Simulation summary

r2SCAN gives Ag<sub>14</sub>InAl (Amm2) an orbital-resolved DOS at E<sub>F</sub> for Ag 4d (eV⁻¹ per Ag atom) of 0.042, an orbital-resolved DOS at E<sub>F</sub> for In 5s (eV⁻¹ per In atom) of 0.12, an orbital-resolved DOS at E<sub>F</sub> for In 5p (eV⁻¹ per In atom) of 0.40 and an orbital-resolved DOS at E<sub>F</sub> for Al 3p (eV⁻¹ per Al atom) of 0.44.